Within AM05, B_i^× in hexagonal Be5Zr in P6/mmm, hexagonal (54-atom host supercell) is found to have a density of electronic states g(E) within roughly 0.4 eV on either side of the Fermi level of 0.265 states/eV per atom.
monoclinic BiSbTe3 in C2/m, monoclinic was studied in TPSS, where its density of electronic states g(E) within roughly 0.4 eV on either side of the Fermi level equals 0.218 states/eV per atom.
Within DFT (PBE), cubic Ta in Im-3m, cubic is found to have a density of electronic states g(E) within roughly 0.4 eV on either side of the Fermi level of 1.292 states/eV per atom.
Within DFT (PBE), Vac_Zn^× in ThCr2Si2-type BaZn2As2 (25-atom host supercell) is found to have a density of electronic states g(E) within roughly 0.4 eV on either side of the Fermi level of 0.284 states/eV per atom.
Sb_Mo in hexagonal MoTaTe4 in P-6m2, hexagonal (1 in every 4 substituted) was studied in rev-vdW-DF2 (remark: doubtful: the cells may differ in a second way, such as a distortion that only some of them made, so their differences needn't come from the stated change), where its density of electronic states g(E) within roughly 0.4 eV on either side of the Fermi level equals 0.633 states/eV per atom.
A neutral Pt vacancy in SrPtGe3 in I4mm (25-atom cell) was studied in DFT (PBEsol), where its density of electronic states g(E) within roughly 0.4 eV on either side of the Fermi level equals 0.337 states/eV per atom.
Within DFT-LDA, Cl substituting for Se in Mg4P2Se in P4/mmm (1 in 4) is found to have a density of electronic states g(E) within roughly 0.4 eV on either side of the Fermi level of 0.346 states/eV per atom.
Sb_S (site 6 of 8) in trigonal W2MoVS8 in P3m1, trigonal (3.12% Sb substitution) was studied in r2SCAN+rVV10, where its density of electronic states g(E) within roughly 0.4 eV on either side of the Fermi level equals 0.196 states/eV per atom, its near-E_F spin polarization equals -25.93 %, its net spin magnetization integrated over the cell equals 3.728 Bohr magnetons and its largest atomic spin magnetic moment equals 0.960 Bohr magnetons.